Calculated properties

a polar o-phase (Pca21) ZrO2 (001) film with 6 layers of metal ions and vacuum on both sides (polar axis c, at +3% biaxial strain, with 1 × (OH⁻ added on the positive face and H⁺ added on the negative face) per 28 Å² cell) was studied in one-shot HSE06 on r2SCAN+rVV10 orbitals and geometries (remark: not checked against measurements; sensitive to the arrangement of H; the k-mesh can miss a band edge), where its ionization potential (IP) on the positive-polarization side equals 7.50 eV, its ionization energy of the negative polar surface equals 7.00 eV, its electron affinity E_vac − EC on the side with positive bound polarization charge equals 2.37 eV, its P− surface electron affinity equals 1.88 eV and its calculated energy band gap (counting any surface states) equals 5.12 eV.

Within one-shot HSE06 on r2SCAN+rVV10 orbitals and geometries, a polar o-phase (Pca21) Hf0.5Zr0.5O2 (001) film with 6 layers of metal ions and vacuum on both sides (polar axis c, Hf and Zr in alternate planes, with 1 NH3 taken up on each face per 26 Å² cell, faces named by its polarization as cut) (remark: not checked against measurements; the film left that phase as it relaxed, and what it became depends on the search; sensitive to the arrangement of H; the k-mesh can miss a band edge) is found to have an ionization potential (IP) on the positive-polarization side of 6.17 eV, an ionization energy of the negative polar surface of 6.15 eV, an electron affinity E_vac − EC on the side with positive bound polarization charge of 1.08 eV, a P− surface electron affinity of 1.06 eV and a calculated energy band gap (counting any surface states) of 5.08 eV.